Computed values

PdNi2Ge4 (space group R-3m), +3% biaxial strain in the (0001) plane by PBEsol (remark: without LO-TO splitting) -> ω_max(Γ) 270 cm⁻¹
WC-type molybdenum mononitride (space group P-6m2), +1.5% [1-100]/[11-20] shear strain by PET-MAD-S 1.6 (machine-learned potential) (remark: without LO-TO splitting) -> ω_max(Γ) 400 cm⁻¹
tetragonal MgAg2SnSe4 (space group P-42m), uniaxial strain ε = +1.5% along [001] by r²SCAN (remark: without LO-TO splitting) -> ω_max(Γ) 290 cm⁻¹
monoclinic Rb2BiSbO4 (space group C2), uniaxial strain ε = -3% along [100] by r²SCAN (remark: without LO-TO splitting) -> ω_max(Γ) 614 cm⁻¹
Ag8Al (space group I4/mmm), +3% biaxial strain in the (110) plane by EAM (force field) (remark: without LO-TO splitting) -> ω_max(Γ) 222 cm⁻¹
rhombohedral CdAl4P4Te (space group R3m), uniaxial strain ε = +1% along [11-20] by r²SCAN (remark: without LO-TO splitting) -> ω_max(Γ) 451 cm⁻¹
orthorhombic SnSTe (space group I212121), uniaxial strain ε = -2% along [100] by HSE06 (remark: without LO-TO splitting) -> ω_max(Γ) 336 cm⁻¹
tetragonal TiSiO4 (titanium orthosilicate) (space group I41/a), same cell size and shape as ZrSiO4 by PBEsol (remark: without LO-TO splitting) -> ω_max(Γ) 771 cm⁻¹